Calculated properties

| Compound | Space group | Method | Result |
|---|---|---|---|
| GaAl$_{2}$In$_{3}$Sb$_{3}$As$_{3}$ | No. 8 | DFT (PBEsol) | density 5.126 g cm⁻³; average nearest-neighbor distance 2.610 angstrom; unit cell dimension a 7.461 angstrom; cell length b 12.92 angstrom; lattice parameter c 7.535 angstrom; β angle of the conventional unit cell 109.3 deg |
| Sn$_{4}$Se$_{5}$S$_{3}$ | No. 156 | PBE+D3(BJ) | density 5.496 g cm⁻³; average nearest-neighbor distance 2.652 angstrom; unit cell dimension a 7.539 angstrom; lattice parameter c 5.928 angstrom |